Computed values

We ran DFT (r2SCAN) on the (110) surface of CuScO3 in Pnma and found that its surface energy σ is 1.50 J/m2.
We ran DFT (r2SCAN) on the (01-12) surface of NdThB2CN3 in R32 (remark: 4f levels left out) and found that its ionization energy is 2.48 eV.
We ran DFT (r2SCAN) on a (11̄0) slab of Nb₃V₇O₂₀ in Cm, #8 and found that its surface energy σ is 0.86 J/m2.
When a (101) slab of TiFeCo₂ in P4/mmm, #123 is calculated with DFT (r2SCAN), the surface energy σ is 2.72 J/m2.
When a (211) slab of Ti₈W₁₇Al₇ in Fm3̄m, #225 is calculated with DFT (r2SCAN), the surface energy σ is 2.78 J/m2.
When Fe6RhPd3 in C2/m is calculated with DFT (r2SCAN), the V/N is 13.3 Å³ per atom.
When PbIr₂O₆ in P3̄1m, #162 is calculated with DFT (r2SCAN), the V/N is 13.5 Å³ per atom.
We ran DFT (r2SCAN) on NaLa₄Rh₆Ga₆ in Im3̄m, #229 and found that its V/N is 20.4 Å³ per atom.
When B₂AsP in Cmmm, #65 is calculated with r²SCAN+rVV10, the V/N is 13.3 Å³ per atom.
We ran hybrid DFT (HSE06) on CaY₃Si₈CN₁₃ in P3, #143 and found that its theoretical smallest valence-to-conduction band separation at the same k-point is 4.50 eV and its theoretical E_g^SOC is 4.36 eV.
When Zn₃Se₂S in P3m1, #156 is calculated with DFT (r2SCAN), the clamped-ion permittivity ε_∞ computed with the r2SCAN functional is 6.07.
We ran hybrid DFT (HSE06) on CuAlSi₂P₄ in I4̄, #82 and found that its theoretical band gap E_g is 1.63 eV.